First-principles data

| formula | space group | case | functional | remark | result |
|---|---|---|---|---|---|
| the gas-phase oxidative addition Rh(C2H4)2(acac) + HCl → RhH(C2H4)2(acac)Cl | - | acac: acetylacetonate | transition-state theory with Eckart tunneling on ωB97M-V//ωB97X-D3(BJ) | this method missed its lab check on rates; may be far slower at low pressure | base-10 logarithm of the high-pressure-limit probability of reaction per collision at 100 °C -12.9; base-10 logarithm of the high-pressure-limit probability of reaction per collision at 200 °C -11.0; base-10 logarithm of the high-pressure-limit probability of reaction per collision at 300 °C -9.7; base-10 logarithm of the high-pressure-limit probability of reaction per collision at 400 °C -8.8 |
| beta-Ga2O3 | C2/m | Zn on Ga's site, on the 4i site with 4 O neighbours at a mean 1.85 Å, with the pure elements as reservoirs | r²SCAN with HSE06 band edges | not checked against measurements | defect formation energy E^f for a mid-gap Fermi level 2.47 eV; lowest-formation-energy charge state at midgap -1 e |
| α-GaN | - | $\mathrm{Ca_{Ga}}$, lowest-energy configuration for each charge state | DD-r²SCAN | not checked against measurements | lowest principal elastic dipole moment at charge +1 and E$_{F}$ = E$_{v}$ (positive sign: defect expands the lattice) 12.5 eV; intermediate principal value of the elastic dipole tensor (positive = expansive) for charge state +1, Fermi level at the VBM 17.5 eV; largest elastic dipole eigenvalue at charge +1, Fermi energy at the valence-band maximum (positive if the lattice expands) 17.8 eV |
| an isolated pair of neutral Pd atoms | - | lowest electronic state found, classical scattering by the repulsive part of the potential, by centre-of-mass energy | scalar-relativistic ωB97M-V | not checked against measurements | elastic momentum-transfer cross section Q$_{m}$ at 100 eV 4.94 Å²; elastic momentum-transfer cross section Q$_{m}$ at 300 eV 3.18 Å²; elastic momentum-transfer cross section Q$_{m}$ at 1000 eV 1.83 Å²; elastic momentum-transfer cross section Q$_{m}$ at 3000 eV 1.02 Å² |
| the reaction MoO(C6H6)* → MoO* + C6H6* on Mo(321) | - | - | RPBE//rev-vdW-DF2 | no saddle was found on the path | barrier along the proposed path, relative to the adsorbed reactant 0.33 eV |
| zinc-blende AlAs | - | $\mathrm{C_{Al}}$, in the q = +1 charge state | PBEsol (partly with r²SCAN force constants) + T-matrix | not checked against measurements; the defect's scattering is probably a little low; a weak resonance can come from the cell's size | phonon frequency at the scattering resonance 4.1 THz |
| surface reaction CH$_{2}$C(C)CH* → CH$_{2}$CC* + CH* on the N termination of ε-phase TaN(10-11) | - | - | harmonic transition-state theory on r²SCAN+rVV10//rev-vdW-DF2 | the same calculation in rev-vdW-DF2 missed its lab check on barriers | log10 of the forward rate constant in s⁻¹ at 200 °C -2.6; log10 of the forward rate constant in s⁻¹ at 300 °C 0.2; log10 of the forward rate constant in s⁻¹ at 400 °C 2.2; log10 of the reverse rate constant in s⁻¹ at 300 °C, per site at unit coverages -14.4 |
| Nb_Zr in free-standing monolayer β-ZrNCl | - | - | HSE | a shallow level, mostly set by the cell's size; depends on the cell's size; such values missed their lab check | donor level (+/0) above E$_{v}$ 2.46 eV; donor ionization energy (+/0) 0.43 eV; CTL (+1/0) w.r.t. vacuum -4.97 eV |
| cubic Fe | Im-3m, cubic | under [111] uniaxial tensile stress | GGA-PBEsol | not checked against measurements; functionals differ widely for this metal; in PBEsol an instability sets in before the peak | engineering tensile strain at peak stress 30 % |
| monoclinic Hf$_{0.25}$Zr$_{0.75}$O$_{2}$, space group P21/c, with Ce substituted on 6.25% of the cation sublattice | - | zero external stress, random alloy modelled by one Zr$_{23}$Hf$_{7}$Ce$_{2}$O$_{64}$ SQS | GGA-PBEsol | not checked against measurements | calculated band-gap energy (counting any defect levels) 2.19 eV |
| gaseous NbI⁻ | - | sextet, anion of: niobium monoiodide | PBE0-D3(BJ)//ωB97X-D3(BJ) | a ground state's spin is unsure | relative electronic energy of the quartet state (sextet = 0) 0.51 eV |
| amorphous In-Ga-Zn-O (In:Ga:Zn = 1:1:2) | - | O atom (neighbours In at 2.12 Å (which has 6 O), Zn at 2.14 Å (5 O), In at 2.16 Å (5 O), Zn at 2.17 Å (5 O)), defect-free quenched configuration #2, spectral broadening 1 eV, measured ZnO peak used as the energy calibration standard | r²SCAN with half a core hole | such values missed their lab check; a learned potential made the glass | E$_{onset}$ (O K-edge, σ = 0.25 Mb) 531.10 eV; centroid energy of the O K-edge absorption spectrum between 528 and 548 eV 538.29 eV; 1st peak energy in O K-XANES (of 2 peaks) 538.6 eV; O K-edge photoabsorption peak location (no. 2 of 2) 545.0 eV |
| bare (0001)-oriented cobalt surface | - | surface Co atom (bonded to H and 9 Co; level with the adsorbate-free surface's top heavy atom; one of 2 alike) beside reacted RuCp2 (split into C10H9Ru (on Co) and H (on Co)), surface coverage 1.19 nm⁻² | r²SCAN ΔSCF on r²SCAN+rVV10 geometries | its lab check passed, but had no case like this; other products may be lower; about the mean of a spin-split line | Co 2p3/2 core-level shift with respect to the substrate line -0.05 eV; Co 2p3/2 BE shift from the substrate line (initial-state part only) -0.09 eV; core-hole screening contribution to the Co 2p3/2 BE shift relative to the substrate signal 0.04 eV |
| a-InGaZnO$_{4}$ (cooling rate 270 K/ps) | - | Ga atom (bonded to 4 O; 3.04 Å from the defect) at interstitial H (charge -1; as H on metal; nearest metals Zn at 1.7 Å, In at 1.9 Å, Zn at 2.6 Å, Ga at 2.8 Å and Ga at 3.0 Å) | r²SCAN | such values missed their lab check; a learned potential made the glass; usually not the lowest form at this charge | ⁷¹Ga NMR quadrupolar coupling parameter C_Q 13.3 MHz; electric field gradient asymmetry parameter 0.20 |
| amorphous In-Ga-Zn-O (In:Ga:Zn = 3:1:2) | - | O atom (bonded to 1 In, 1 Ga and 1 Zn; 3.53 Å from the defect) at interstitial H (charge +1; as a hydroxyl; nearest metals Zn at 2.4 Å, In at 2.5 Å, In at 2.7 Å, Ga at 3.0 Å and In at 3.0 Å) | r²SCAN | not checked against measurements; a learned potential made the glass; without the cell's charged background, about 0.2 eV higher per unit of positive charge; with the core hole its sign may differ | initial-state O 1s core-level shift (CLS) from the mean O binding energy in the defect-free film -0.14 eV; initial-state O 1s core-level shift (CLS) from the same atom's binding energy in the pristine structure 0.20 eV |
| bare (111)-oriented rhodium surface | - | Ga atom (in CH3Ga; bonded to C, and to 3 Rh of the surface) of reacted GaMe3 (split into CH3Ga (on Rh) and 2 × CH3 (on Rh)), surface coverage 1.01 nm⁻² | r²SCAN on r²SCAN+rVV10 geometries | other products may be lower | ground-state QTAIM charge of Ga 0.82 e; Bader charge of Ga with the core hole (hole charge included) 0.77 e; Bader electrons gained by the adsorbate upon core-hole creation (overestimates the charge transfer) 1.02 |
| monoclinic ZrO$_{2}$ | - | $\mathrm{H_{i}}$–$\mathrm{O_{i}}$, charge +1, at a 3-fold site of O, C1 symmetry, local vibrational mode: the highest of 3, mainly a stretch of O-H | r²SCAN | - | harm. freq. 3557 cm⁻¹; ω$_{harm}$ (defect H → D) 2587 cm⁻¹; harmonic frequency ω with an O atom 0.97 Å away from the defect's H labeled as ¹⁸O instead of ¹⁶O 3546 cm⁻¹ |
| dissociative (e,2e) ionization of gas-phase SiH(NCO) to NCO⁺ and neutral SiH | - | - | ωB97M-V//ωB97X-D3(BJ) | not checked against measurements | thermochemical threshold E$_{th}$(0 K) 16.42 eV |
| W(110) bearing 0.9 terrace F per nm² | - | etch step *W + *F → WF(g) (the W is an adatom, and takes F from the terrace), surface area of 1.13 nm² per cell | r²SCAN+rVV10 | the saddle may be that of another motion | net Bader charge on the reacting F atom at the saddle point -0.72 e |
| H-terminated Si(100)-(2×1), one H per surface dimer atom | - | reaction Si-H* + PH2(tBu) → Si-PH(tBu)* + H2 (PH2(tBu) = (tert-butyl)phosphine), 1.18 nm² surface unit cell, gas-phase pressure of 10 Pa | transition-state theory on ωB97M-V//r²SCAN+rVV10 | r2SCAN+rVV10 missed its lab check on sticking probabilities; with estimated vibrations | log10(k/s⁻¹) from the adsorbed state at 250 °C -9.3 |
| hexagonal Zr$_{5}$Sb$_{3}$S | P6$_{3}$/mcm, hexagonal | r2SCAN-relaxed structure | PBEsol + Boltzmann transport with a constant mean free path | the same calculation in r2SCAN missed its lab check; a component's sign depends on the scattering that is assumed; so anisotropic that a polycrystal's value can lie far from the mean | normal Hall coefficient at 295 K (low field along a, negative for n-type conduction) 2.04 ×10⁻¹⁰ m³/C; low-field ordinary Hall coefficient R$_{H}$ at 295 K for B ∥ c 5.88 ×10⁻¹⁰ m³/C; direction-averaged ordinary low-field Hall coefficient R$_{H}$ at 295 K (negative for electrons) 3.32 ×10⁻¹⁰ m³/C |
| interstitial H in a non-crystalline In-Ga-Zn mixed oxide (In:Ga:Zn = 2:1:3 by moles of metal) | - | model 2 (162 atoms/cell), Fermi level at E$_{C}$, reservoir ½H$_{2}$ | DD-PBE0 | a learned potential made the glass; the activation energy is too high, to judge by measurements | E$_{f}$ + E$_{m}$ (lowest formation energy, long-range migration barrier), q = +1 0.28 eV |
| wurtzite GaN with Sc on 50% of the cation sites, with the dopants filling whole columns along c | - | stress-free, Ga24Sc24N48 cell | r²SCAN+rVV10 | not checked against measurements | ε$_{11}$^S (static, ⊥ c) 11.11; static dielectric constant parallel to c at constant strain, ε$_{∥}$^S 14.43 |
| InAl7N8 | Cm | Co on In's site, an ordered alloy | HSE | this method missed its lab check on levels | emission linewidth at 300 K for electron capture by the 0 charge state 0.58 eV |
| argutite (GeO$_{2}$) | - | $\mathrm{As_{O}}$ | r²SCAN | - | arsenic Bader net charge at a total defect charge of +5 1.81 e; arsenic Bader net charge at a total defect charge of +3 1.01 e; arsenic Bader net charge at a total defect charge of +1 0.25 e; arsenic Bader net charge at a total defect charge of 0 -0.17 e; arsenic Bader net charge at a total defect charge of -1 -0.24 e |
| M-phase (P21/c) Hf$_{0.5}$Zr$_{0.5}$O$_{2}$ (100) film with 2 layers of metal ions and vacuum on both sides | - | Hf planes alternating with Zr planes, no capping or adsorbates | PBEsol on r²SCAN+rVV10 geometries | not checked against measurements | surface energy σ (mean of both faces) 1.57 J/m^2; energy with respect to the bulk monoclinic (P21/c) phase 1342.5 meV per cation; magnitude of the vacuum potential step across the slab 0.00 eV |
| cleavage of adsorbed Al(CH$_{3}$)$_{2}$Cl$_{2}$ into adsorbed Al(CH$_{3}$)$_{2}$Cl and Cl on Al$_{3}$Sc(111) | - | - | non-spin-polarized r²SCAN+rVV10//rev-vdW-DF2 | the same calculation in rev-vdW-DF2 missed its lab check; these minima needn't be the lowest | E$_{a}$,fwd (from the adjacent pre-TS minimum) 0.120 eV; reverse reaction barrier, E$_{b}$,rev, from the minimum reached by downhill relaxation from the TS to the product side 0.412 eV |
| single gas-phase pair of neutral Zn and La atoms | - | lowest-energy state found, μ > 0 for La(δ+) polarity | scalar-relativistic r²SCAN | - | μ(R = 0.3 Å) 1.54 D; μ(R = 0.35 Å) 1.19 D; μ(R = 0.4 Å) 0.70 D; μ(R = 0.45 Å) -0.04 D; μ(R = 0.5 Å) -1.17 D; μ(R = 0.6 Å) 2.91 D |
| a-Si$_{3}$N$_{4}$ with 4.3 NH$_{2}$ sites and 4.3 NH sites per nm² of surface | - | O atom (in CH3O3S; bonded to S; one of 2 alike) of reacted MeSO3H (split into CH3O3S (on Si) and H (on N)), surface coverage 0.86 nm⁻² | PBEsol ΔSCF on r²SCAN+rVV10 geometries | not checked against measurements; one small patch, and a learned potential made the glass; the surface is metastable, as it has a lower form; other products may be lower | O 1s binding energy minus that of O bonded to S in gaseous CH3SO3H -1.88 eV |
| one Re atom on free-standing graphene with a single C vacancy | - | - | HSE06+rVV10 on r²SCAN+rVV10 geometries | not checked against measurements; assumes that the spin changes freely; leaving the opening costs more | through-sheet diffusion barrier from where the atom lands 3.76 eV |
| a-InZnO (In:Zn = 1:1) | - | O atom (bonded to 2 In and 2 Zn; 3.40 Å from the defect) at interstitial H (charge +1; as a hydroxyl; nearest metals Zn at 2.4 Å, Zn at 2.6 Å, In at 2.6 Å, In at 2.8 Å and In at 3.0 Å) | r²SCAN | not checked against measurements; a learned potential made the glass; without the cell's charged background, about 0.2 eV higher per unit of positive charge; with the core hole its sign may differ | initial-state O 1s core-level shift (CLS) from the mean O binding energy in the defect-free film 0.30 eV; initial-state O 1s core-level shift (CLS) from the same atom's binding energy in the pristine structure 0.12 eV |
| amorphous In-Ga-Zn oxide (In:Ga:Zn = 3:2:1) | - | In atom (with a share of the trapped electrons; neighbours O at 2.10, 2.25, 2.33 and 2.40 Å; nearest metal In at 2.82 Å; 2.94 Å from the defect) at interstitial H (charge -1; as a hydroxyl; nearest metals In at 2.6 Å, In at 2.7 Å, In at 2.9 Å, In at 2.9 Å and Ga at 3.2 Å) | r²SCAN ΔSCF | not checked against measurements; a learned potential made the glass; it may ionize in a larger cell; metals trap two of the electrons, and in HSE06 such forms are almost never as stable as charge +1; without the cell's charged background, about 0.2 eV higher per unit of positive charge | In 3d core-level binding energy shift relative to the In average in the defect-free film -0.18 eV |